Calculated properties

Compound	System	Method	Remark	Transition level above valence band of amorphous In2O3 (+2/0) [eV]
O vacancy with 2 Al occupying the place of 2 neighboring Hf in the interfacial region of amorphous HfO2 on amorphous In2O3	2.0 Å from interface 1 on the amorphous HfO2 side	HSE06	one site in one model; the defect moves or rebonds away from this site; a nearby site is lower; a lower state of another sort isn't counted; includes a wider rearrangement of the stack; involves a charge at which the stack's own anions bond to each other; this method missed its lab check	1.61